Computed values

Task: estimate the ωB97M-V//ωB97X-D3(BJ) result for the process CF3CH2CH3(g) + e⁻ → CH3CHCF3(g) + H⁺(g) + 2e⁻ (parent molecule: 1,1,1-trifluoropropane).
Answer: thermochemical threshold energy at 0 K 17.73 eV